DFT results

Q: What does DFT-r2SCAN give for Y2Ni3AuGa4 (P-4m2)?
A: The orbital-resolved DOS at E$_F$ for Y 4d (eV⁻¹ per Y atom) is 0.74, the orbital-resolved DOS at E$_F$ for Ni 3d (eV⁻¹ per Ni atom) is 0.57, the orbital-resolved DOS at E$_F$ for Au 5d (eV⁻¹ per Au atom) is 0.15, the orbital-resolved DOS at E$_F$ for Ga 4s (eV⁻¹ per Ga atom) is 0.028 and the orbital-resolved DOS at E$_F$ for Ga 4p (eV⁻¹ per Ga atom) is 0.43.

Q: What does DFT-r2SCAN give for Ti$_5$Pd$_9$P$_7$ (Amm2, no. 38)?
A: The orbital-resolved DOS at E$_F$ for Ti 3d (eV⁻¹ per Ti atom) is 1.01, the orbital-resolved DOS at E$_F$ for Pd 4d (eV⁻¹ per Pd atom) is 0.24 and the orbital-resolved DOS at E$_F$ for P 3p (eV⁻¹ per P atom) is 0.15.

Q: What does DFT-r2SCAN give for Ba$_2$Sr$_6$RhPt (Fm-3m, no. 225)?
A: The orbital-resolved DOS at E$_F$ for Ba 5d (eV⁻¹ per Ba atom) is 0.80, the orbital-resolved DOS at E$_F$ for Sr 4d (eV⁻¹ per Sr atom) is 0.49, the orbital-resolved DOS at E$_F$ for Rh 4d (eV⁻¹ per Rh atom) is 0.18 and the orbital-resolved DOS at E$_F$ for Pt 5d (eV⁻¹ per Pt atom) is 0.067.

Q: What does DFT-r2SCAN give for YMgGa (P-62m, no. 189)?
A: The orbital-resolved DOS at E$_F$ for Y 4d (eV⁻¹ per Y atom) is 0.20, the orbital-resolved DOS at E$_F$ for Ga 4s (eV⁻¹ per Ga atom) is 0.001 and the orbital-resolved DOS at E$_F$ for Ga 4p (eV⁻¹ per Ga atom) is 0.075.

Q: What does DFT-r2SCAN give for YCoNiB$_2$ (I-4m2, no. 119)?
A: The orbital-resolved DOS at E$_F$ for Y 4d (eV⁻¹ per Y atom) is 0.71, the orbital-resolved DOS at E$_F$ for Co 3d (eV⁻¹ per Co atom) is 0.51, the orbital-resolved DOS at E$_F$ for Ni 3d (eV⁻¹ per Ni atom) is 0.29 and the orbital-resolved DOS at E$_F$ for B 2p (eV⁻¹ per B atom) is 0.22.

Q: What does DFT-r2SCAN give for Y2BC2 (I4/mmm)?
A: The orbital-resolved DOS at E$_F$ for Y 4d (eV⁻¹ per Y atom) is 0.76, the orbital-resolved DOS at E$_F$ for B 2p (eV⁻¹ per B atom) is 0.42 and the orbital-resolved DOS at E$_F$ for C 2p (eV⁻¹ per C atom) is 0.14.

Q: What does DFT-r2SCAN give for ZrNiZn (P-62m, no. 189)?
A: The orbital-resolved DOS at E$_F$ for Zr 4d (eV⁻¹ per Zr atom) is 0.96, the orbital-resolved DOS at E$_F$ for Ni 3d (eV⁻¹ per Ni atom) is 0.39 and the orbital-resolved DOS at E$_F$ for Zn 3d (eV⁻¹ per Zn atom) is 0.014.

Q: What does DFT-r2SCAN give for Sr2RhAg (Amm2)?
A: The orbital-resolved DOS at E$_F$ for Sr 4d (eV⁻¹ per Sr atom) is 0.20, the orbital-resolved DOS at E$_F$ for Rh 4d (eV⁻¹ per Rh atom) is 0.32 and the orbital-resolved DOS at E$_F$ for Ag 4d (eV⁻¹ per Ag atom) is 0.028.

Task: estimate the DFT-r2SCAN result for Zr$_3$Pd$_4$In$_2$ (P-3m1, no. 164).
Answer: orbital-resolved DOS at E$_F$ for Zr 4d (eV⁻¹ per Zr atom) 0.79, orbital-resolved DOS at E$_F$ for Pd 4d (eV⁻¹ per Pd atom) 0.23, orbital-resolved DOS at E$_F$ for In 5s (eV⁻¹ per In atom) 0.018 and orbital-resolved DOS at E$_F$ for In 5p (eV⁻¹ per In atom) 0.30

Q: What does DFT-r2SCAN give for La$_2$Ni$_3$RhSb$_4$ (P-4m2, no. 115)?
A: The orbital-resolved DOS at E$_F$ for La 5d (eV⁻¹ per La atom) is 0.46, the orbital-resolved DOS at E$_F$ for La 4f (eV⁻¹ per La atom) is 0.088, the orbital-resolved DOS at E$_F$ for Ni 3d (eV⁻¹ per Ni atom) is 0.50, the orbital-resolved DOS at E$_F$ for Rh 4d (eV⁻¹ per Rh atom) is 0.85, the orbital-resolved DOS at E$_F$ for Sb 5s (eV⁻¹ per Sb atom) is 0.042 and the orbital-resolved DOS at E$_F$ for Sb 5p (eV⁻¹ per Sb atom) is 0.28.

Task: estimate the DFT-r2SCAN result for Ta$_2$MoIr (P4/mmm, no. 123).
Answer: orbital-resolved DOS at E$_F$ for Ta 5d (eV⁻¹ per Ta atom) 0.52, orbital-resolved DOS at E$_F$ for Mo 4d (eV⁻¹ per Mo atom) 0.26 and orbital-resolved DOS at E$_F$ for Ir 5d (eV⁻¹ per Ir atom) 0.51

Q: What does DFT-r2SCAN give for MgIn$_{12}$Sn$_6$ (R-3, no. 148)?
A: The orbital-resolved DOS at E$_F$ for In 5s (eV⁻¹ per In atom) is 0.12, the orbital-resolved DOS at E$_F$ for In 5p (eV⁻¹ per In atom) is 0.32, the orbital-resolved DOS at E$_F$ for Sn 5s (eV⁻¹ per Sn atom) is 0.076 and the orbital-resolved DOS at E$_F$ for Sn 5p (eV⁻¹ per Sn atom) is 0.43.

Task: estimate the DFT-r2SCAN result for Pr$_3$Ni (Pnma, no. 62).
Answer: orbital-resolved DOS at E$_F$ for Pr 5d (eV⁻¹ per Pr atom) 0.98 and orbital-resolved DOS at E$_F$ for Ni 3d (eV⁻¹ per Ni atom) 0.29

Q: What does DFT-r2SCAN give for RhAgIn$_2$ (P4/mmm, no. 123)?
A: The orbital-resolved DOS at E$_F$ for Rh 4d (eV⁻¹ per Rh atom) is 1.01, the orbital-resolved DOS at E$_F$ for Ag 4d (eV⁻¹ per Ag atom) is 0.054, the orbital-resolved DOS at E$_F$ for In 5s (eV⁻¹ per In atom) is 0.16 and the orbital-resolved DOS at E$_F$ for In 5p (eV⁻¹ per In atom) is 0.28.

Q: What does DFT-r2SCAN give for ScFe$_2$GaC (Cmcm, no. 63)?
A: The orbital-resolved DOS at E$_F$ for Sc 3d (eV⁻¹ per Sc atom) is 0.38, the orbital-resolved DOS at E$_F$ for Fe 3d (eV⁻¹ per Fe atom) is 0.71, the orbital-resolved DOS at E$_F$ for Ga 4s (eV⁻¹ per Ga atom) is 0.025, the orbital-resolved DOS at E$_F$ for Ga 4p (eV⁻¹ per Ga atom) is 0.27 and the orbital-resolved DOS at E$_F$ for C 2p (eV⁻¹ per C atom) is 0.17.

Task: estimate the r2SCAN+rVV10 result for Ba6Pd2HBr3 (C2/m).
Answer: orbital-resolved DOS at E$_F$ for Ba 5d (eV⁻¹ per Ba atom) 1.01, orbital-resolved DOS at E$_F$ for Pd 4d (eV⁻¹ per Pd atom) 0.054, orbital-resolved DOS at E$_F$ for H 1s (eV⁻¹ per H atom) 0.008 and orbital-resolved DOS at E$_F$ for Br 4p (eV⁻¹ per Br atom) 0.068